Simulation summary

| Crystal | Symmetry | Case | Theory | Calculated electronic band gap [eV] |
|---|---|---|---|---|
| Ge2Al2O5 | P-3m1 | on the lattice of Ge2Ga2O5 | HSE06 | 1.17 |